CdI2-type VCl2 (P-3m1): theory against experiment

Density
- calculated, DFT-r2SCAN: 3 g/cm³
- calculated, r2SCAN+U+rVV10: 3.13 g/cm³
- calculated, r2SCAN+U: 2.95 g/cm³
- calculated, DFT-HSE06: 2.68 g/cm³
- calculated, DFT-PBE: 2.72 g/cm³
- expt.: 3.09 g/cm³ (hexagonal)

Bulk modulus
- calculated, r2SCAN+U+rVV10: 25.3 GPa
- expt.: 22.5 GPa

Lattice constant a
- calculated, r2SCAN+D3: 3.544 Å
- calculated, PBE0: 3.605 Å
- calculated, DFT-HSE06: 3.605 Å
- calculated, revPBE+D3: 3.456 Å
- calculated, r2SCAN0: 3.614 Å
- calculated, DFT-PBE: 3.533 Å
- calculated, r2SCAN+D4: 3.555 Å
- calculated, LAK: 3.662 Å
- calculated, PBE+D3: 3.46 Å
- calculated, rev-vdW-DF2: 3.479 Å
- calculated, MS2: 3.565 Å
- calculated, PBE+U: 3.659 Å
- calculated, DFT-r2SCAN: 3.576 Å
- calculated, BEEF-vdW: 3.625 Å
- expt.: 3.601 Å (CdI2 type)
- expt.: 3.6 Å (CdI2 type, 298 K)